DFT results

Formula & Method & Remark & Result \\
\hline
Ni$_{3}$S$_{2}$ (10$\bar{1}$1)/MgAl$_{2}$C$_{2}$ (0001) contact & r2SCAN+rVV10 with HSE06 band edges & this method failed a lab check: a barrier's change between two metals on one substrate & barrier height Φ$_{Bn}$ 2.08 eV; barrier height Φ$_{Bp}$ 0.450 eV \\
film of Pd (100) on Cs$_{2}$HgO$_{2}$ (110), coincidence cell 2 & r2SCAN+rVV10 & this method failed a lab check: work of separation & work of separation (WoS) 1.05 J m⁻² \\
TlAlF$_{4}$ (001)/CaWO$_{4}$ (001) stack & r2SCAN+rVV10 with HSE06 band edges & - & VBO (TlAlF$_{4}$ − CaWO$_{4}$) 1.45 eV; CBO (TlAlF$_{4}$ − CaWO$_{4}$) 1.13 eV \\
GaSb/Mg$_{0.1875}$Cd$_{0.8125}$Se, coherently strained to (110)-oriented GaSb & HSE06 + SOC & - & VBO (GaSb − Mg0.1875Cd0.8125Se) 1.64 eV; calculated energy gap of GaSb 0.593 eV; calculated energy gap of Mg0.1875Cd0.8125Se 1.71 eV \\
film of Ba$_{3}$Nb$_{2}$O$_{8}$ (01$\bar{1}$2) on CaMoO$_{4}$ (101) & r2SCAN+rVV10 & - & work of separation (WoS) 1.02 J m⁻²; minimum interfacial distance 2.19 Å; interface dipole -0.161 eV \\
film of LuNbO$_{4}$ (110) on CaTe (100) & r2SCAN+rVV10 & - & work of separation (WoS) 0.915 J m⁻²; minimum interfacial distance 2.32 Å; interface dipole -1.28 eV \\
Nd$_{2}$O$_{3}$ (0001)/SrTiO$_{3}$ (100) stack & r2SCAN+rVV10 with HSE06 band edges & 4f levels left out & VBO (Nd$_{2}$O$_{3}$ − SrTiO$_{3}$) 0.0193 eV; CBO (Nd$_{2}$O$_{3}$ − SrTiO$_{3}$) 1.96 eV \\
R3m ZrCl2(0001) on P-3m1 Ho2O2Se(0001) & r2SCAN+rVV10 with HSE06 band edges & 4f levels left out & VBO (ZrCl$_{2}$ − Ho$_{2}$O$_{2}$Se) 0.425 eV; CBO (ZrCl$_{2}$ − Ho$_{2}$O$_{2}$Se) -1.17 eV \\